Simulation summary

Formula	Symmetry	System	Theory	Remark	Result
KCuU2V2O12	Pc, #7	-	DFT-r2SCAN	-	density ρ 4.76 g/cm^3; energy above the convex hull of competing phases 31 meV per atom; cohesive energy 5.98 eV atom⁻¹
KGd3O4Br2	P4/mmm, #123	-	r2SCAN+rVV10	the magnetic order is undecided	magnetic moment 0.70 μ_B/atom
La3Ga2Se7	P21, #4	-	r2SCAN+rVV10	-	atomic volume 26.2 A^3/atom
TiTcSi(112) surface	Pnma, #62	-	DFT-r2SCAN	-	workfunction 4.47 eV
TcTe7S4O27F	P1, #1	-	r2SCAN+rVV10	-	ΔHf -1.28 eV atom⁻¹
NaLiO	Pnma, #62	neutral oxygen vacancy (VO)	DFT-r2SCAN	-	E_f(VX) for the most electronegative element X 6.67 eV; change in total cell magnetization due to one vacancy 0.00 μB
Cs2Ba4CuZn4Ge4Si25(010) surface	P1, #1	-	DFT-r2SCAN	-	surface energy γ 0.84 J/m^2
SrMgTe2	I4/mcm, #140	-	r2SCAN+rVV10	-	hydrogenic donor ionization energy ED 35.0 meV; effective Bohr radius of a hydrogenic donor 14.2 Å; static relative permittivity εr screening a point charge 14.6
ScAl3C3	R3m, #160	-	DFT-r2SCAN	-	bulk modulus K 174 GPa
Co2VIn	Fm-3m	-	DFT-r2SCAN	-	calculated VBM–CBM gap 0.00 eV
CdZn2O3	Cmc21, #36	-	DFT-HSE06	-	ΔHf -1.37 eV atom⁻¹
CaPb2S3	C2/m, #12	neutral sulfur vacancy (VS)	r2SCAN+rVV10	-	change in total cell magnetization due to one vacancy 0.00 μB
Rb2HfTe3	C2/m, #12	-	r2SCAN+rVV10	-	magnetic moment 0.00 μ_B/atom
W6TeBr3Cl7(11-20) surface	R32, #155	-	r2SCAN+rVV10	-	surface energy γ 0.32 J/m^2
Ti6CoSi2	P-62m, #189	face: (0 0 1)	r2SCAN+rVV10	-	{0001} Wulff area fraction 5 %
In12Sn5Te12	I-43m, #217	-	PBEsol, with faces that a learned potential relaxed and DFT didn't	-	5 nm particle formation energy from slabs optimized with a machine learning potential rather than DFT -0.048 eV atom⁻¹